First-principles data

Formula; System; Theory; Remark; Result
amorphous SiO2 with 1.4 free OH per nm²; ligand transfer O* + SOF2 → O-SOF* + F*, which hands F to a top Si atom (originally bonded to 4 O), 1.45 nm² cell; r2SCAN+rVV10; "one patch of a glass that a learned potential made; the site is in a strained three-membered ring; the surface is metastable, as it has a lower form"; "zero-point correction to the activation barrier (from the adsorbed state) 0.00 eV; zero-point correction to the transition-state energy (relative to the separated reactants) 0.03 eV; zero-point correction to the adsorption energy before reaction 0.03 eV; zero-point correction to the reaction energy (from the separated reactants to the product) 0.05 eV"
hydroxylated rutile SnO2(110) with 4.7 terminal OH and 4.7 bridging OH per nm²; "reaction O-GaCl2* + H2O → O-GaCl(OH)* + HCl (co-reactant's ligand exchange; following O-H* + GaCl3 → O-GaCl2* + HCl; the grafted Ga is bonded to one O and one OH of the surface), 1.29 nm² surface cell"; r2SCAN+rVV10; sensitive to the slab's thickness; "zero-point correction to the activation barrier (from the adsorbed state) -0.13 eV; zero-point correction to the transition-state energy (relative to the separated reactants) -0.04 eV; zero-point correction to the adsorption energy before reaction 0.09 eV; zero-point correction to the reaction energy (from the separated reactants to the separated products) -0.04 eV"